Computed values

Q: What does HSE06 hybrid DFT give for the (112̄0) surface plane of trigonal PdAu₃In₃Sn₃ (P3m1) (6.7 Å film)?
A: The density of states within about 0.2 eV of the Fermi energy is 0.426 states/eV per atom.

Q: What does DFT (PBEsol) give for Nb substituting for Ti (6-fold site) in Ti2Ni (Fd-3m) (1 in 16)?
A: The ΔE_sub is 0.51 eV.

Task: estimate the GW (G₀W₀@PBEsol) result for a neutral missing tellurium atom (next to 2 Cd and 2 Pb) in monoclinic PbCd₅S₃Te₃ (Cm) (36-atom cell).
Answer: calculated max. energy gap near EF 1.002 eV and calculated highest occupied to lowest unoccupied eigenvalue gap 1.002 eV

Q: What does DFT (PBEsol) give for a neutral missing iron atom in cubic ThFe₄P₁₂ (Im3̄) (34-atom cell, from the pure elements)?
A: The formation enthalpy is 5.25 eV.

Q: What does DFT (PBEsol) give for a neutral missing oxygen atom (6-fold site) in tetragonal Ba₂LaNbO₆ (I4/m) (40-atom cell, from the pure elements)?
A: The formation enthalpy is 6.33 eV.

Task: estimate the optB86b-vdW result for the (110) surface plane of beta-PbO₂ (7.1 Å film).
Answer: electron affinity χ 7.40 eV

Q: What does r2SCAN meta-GGA give for the (101) surface plane of tetragonal Ti₄CoBi₂ (I4/mcm) (10.9 Å film)?
A: The WF is 3.75 eV.

Task: estimate the HSE06 hybrid DFT result for hexagonal MoNi₂ (P6/mmm).
Answer: density of states within about 0.2 eV of the Fermi energy 0.571 states/eV per atom and Fermi-surface average of vF 6.135 10⁵ m/s

Q: What does mBEEF give for CuBiSF2 (Cmcm)?
A: The cell volume per atom is 18.6 Å^3/atom.

Q: What does r2SCAN+D3(BJ)-ATM give for S substituting for Cl (site 1 of 2) in FrAuCl3 (I4/mmm) (1 in 24) (remark: doubtful)?
A: The calculated max. energy gap near EF is 0.482 eV.

Q: What does r2SCAN meta-GGA give for the (010) surface plane of monoclinic Ba₂SrWO₆ (C2/m) (12.0 Å film)?
A: The calculated min. direct gap is 3.196 eV.

Q: What does r2SCAN meta-GGA give for the (100) surface of Nb3V5 (Cmmm) (7.8 Å film)?
A: The density of states within about 0.2 eV of the Fermi energy is 1.034 states/eV per atom.

Task: estimate the HSE06 hybrid DFT result for the (100) surface plane of tetragonal CdHg₂ZnS₄ (I4̄2m) (11.5 Å film).
Answer: calculated min. direct gap 1.825 eV

Q: What does DFT-LDA give for neutral antisite gold on the palladium sublattice in rhombohedral Pd₆AuSn₁₂ (R3̄) (38-atom cell, from the pure elements) (remark: doubtful: it includes the strain energy of another functional's geometry)?
A: The formation enthalpy is 0.49 eV.

Q: What does HISS give for the (010) surface plane of orthorhombic BaAg₂Te₂ (Pnma) (6.9 Å film)?
A: The calculated energy band gap is 1.75 eV.

Task: estimate the HSE06+D3(BJ) result for a neutral Zr-on-Ti antisite in Zr2TiS6 (P-3m1) (36-atom cell).
Answer: calculated max. energy gap near EF 1.184 eV and calculated highest occupied to lowest unoccupied eigenvalue gap 1.184 eV

Task: estimate the r2SCAN meta-GGA result for tetragonal V₄CrIr₅ (P4/mmm).
Answer: a-axis lattice constant 2.717 Å, length of lattice vector c 18.27 Å, calculated density 14.99 g cm⁻³, avg. NN distance rNN 2.640 Å and shortest nearest-neighbor distance 2.606 Å

Task: estimate the HSE06 hybrid DFT result for the (110) surface plane of tetragonal ordered Hf₀.₅Zr₁.₅Au (P4mm) (9.2 Å film).
Answer: calculated energy band gap 0.00 eV

Q: What does DFT (PBEsol) give for Cs substituting for K in KNaCd2Sb2 (P-3m1) (1 in 4)?
A: The density of states within about 0.4 eV of the Fermi energy is 0.129 states/eV per atom.

Q: What does HSE12 give for the (100) surface plane of triclinic AuSbS₂ (P1̄) (10.7 Å film)?
A: The ionization potential (IP) is 6.35 eV.

Task: estimate the MACE-MPA-0 (machine-learned potential) result for an aluminum substitutional on silicon (site 4 of 4) in monoclinic TiSi₄C₅ (Cm) (1 in 12).
Answer: ΔE_sub 0.67 eV

Task: estimate the DFT-LDA result for a neutral lithium interstitial in tetragonal WO₃ (P4̄2₁m) (32-atom cell, W-rich) (remark: doubtful: it includes the strain energy of another functional's geometry).
Answer: formation enthalpy -2.35 eV

Task: estimate the r2SCAN meta-GGA result for rhombohedral Sn₃Cu₂Ag (R3̄c).
Answer: formation energy from the elements 0.07 eV/atom

Q: What does DFT-LDA give for NiPt2Ag5 (Cmmm)?
A: The net magnetization is 0.00 Bohr magnetons per atom.

Task: estimate the DFT (PBEsol) result for the (010) surface plane of orthorhombic W₂Si (Fddd) (8.4 Å film).
Answer: WF 4.42 eV

Q: What does DFT (PBEsol) give for the (10-10) surface of URuGa (P-62m) (17.4 Å film)?
A: The WF is 3.50 eV.

Q: What does SevenNet-0 (machine-learned potential) give for RhPd5 (P4/mmm)?
A: The formation energy from the elements is 0.03 eV/atom.

Q: What does HISS give for the (010) surface of La7Bi3N2 (Cmmm) (12.7 Å film)?
A: The calculated energy band gap is 0.00 eV.

Q: What does r2SCAN meta-GGA give for a neutral missing lanthanum atom (site 4 of 5) in tetragonal La₁₄InSn (P4/mmm) (32-atom cell, from the pure elements)?
A: The formation enthalpy is 1.50 eV.

Q: What does r2SCAN meta-GGA give for rhombohedral Sr₃Sn₂GeF₁₈ (R32)?
A: The formation energy from the elements is -3.31 eV/atom.

Q: What does vdW-DF2 give for a neutral phosphorus self-interstitial in tetragonal MnPt₅P (P4/mmm) (28-atom cell)?
A: The density of states within about 0.4 eV of the Fermi energy is 0.413 states/eV per atom, the spin polarization near EF is 9.34 %, the total magnetic moment per cell is 17.09 μ_B and the highest spin magnetic moment among all atomic sites is 3.812 μ_B.

Task: estimate the DFT (PBEsol) result for a neutral tin self-interstitial in triclinic SnSi₈C (P1) (30-atom cell).
Answer: calculated highest occupied to lowest unoccupied eigenvalue gap 0.000 eV